{"formula": "GaAgK2F6", "sg": "Fm-3m, cubic", "xc": "GLLB-SC", "computed E_gap [eV]": 5.10}
{"formula": "MoW3Se2Te6", "sg": "Pm, monoclinic", "xc": "PBE+D3(BJ)", "a-axis lattice constant [Å]": 6.251, "unit-cell edge length b [Å]": 3.413, "c [Å]": 13.35, "density [g cm⁻³]": 9.162, "average nearest-neighbor distance [Å]": 2.650, "angle between the a and c axes of the conventional cell [deg]": 90.07}
{"formula": "Co2Sm3B6", "sg": "P6_3/m, hexagonal", "xc": "GGA-PBE", "E_form [eV atom⁻¹]": -0.23}
{"formula": "GaInPAs", "sg": "P-4m2, tetragonal", "case": "(001) in-plane biaxial strain of +0.75%", "xc": "LAK", "me* [m₀]": 0.07}
{"formula": "In2AlGaO6", "sg": "R3", "case": "at 3 GPa", "xc": "HSE06@PBE", "computed E_gap [eV]": 3.87}
{"formula": "PbCdSSe", "sg": "R3m", "xc": "GGA-PBEsol", "density [g cm⁻³]": 7.529, "average nearest-neighbor distance [Å]": 2.809, "a-axis lattice constant [Å]": 4.067, "c [Å]": 19.89, "average Cd-site bond length (3 nearest neighbors) [Å]": 2.722}
{"formula": "TiHf2TaO8", "sg": "P2", "xc": "SCAN", "remark": "doubtful: it includes the strain energy of another functional's geometry", "E_form [eV atom⁻¹]": -3.49}
{"formula": "NbTaS5", "sg": "Pm, monoclinic", "xc": "rSCAN", "remark": "doubtful: it includes the strain energy of another functional's geometry", "E_form [eV atom⁻¹]": -0.73}
{"formula": "MoW2O9", "sg": "Cmmm, orthorhombic", "case": "(100) in-plane biaxial strain of +1.6%", "xc": "GGA-PBE", "remark": "doubtful: the gap is so narrow that the bands may be inverted", "me* [m₀]": 0.23}
{"formula": "BaGa2ZrO6", "sg": "P4/mmm", "xc": "r2SCAN meta-GGA", "E_form [eV atom⁻¹]": -2.46}
{"formula": "NaCsGeAs2", "sg": "Ima2, orthorhombic", "xc": "GGA-PBE", "remark": "doubtful", "directionally averaged hole effective mass (harmonic mean) [m₀]": 1.733}
{"formula": "La2PbSnO6", "sg": "R-3", "xc": "GGA-PBEsol", "elastic Debye temperature θD [K]": 314.2}
{"formula": "cubic NbBaO3", "case": "(001) biaxial strain, ε∥ = -3%, ε⊥ = 0", "xc": "AM05", "electronic DOS in a window of about ±0.2 eV centered on the Fermi energy [states/eV per atom]": 0.222}
{"formula": "SnTiPb2O6", "sg": "Pmm2, orthorhombic", "case": "cell parameters taken from Ba2TiSnO6", "xc": "GGA-PBE", "remark": "without LO-TO splitting", "highest optical phonon frequency at Γ [1/cm]": 669}
{"formula": "plumbous oxide", "case": "free-standing 2D crystal", "xc": "GGA-PBE", "CBM depth below vacuum [eV]": 1.66}
{"formula": "NbBa2ScO6", "sg": "P4/mmm, tetragonal", "case": "(001) in-plane biaxial strain of -0.8%", "xc": "GGA-PBE", "volume per atom [Å^3/atom]": 14.1}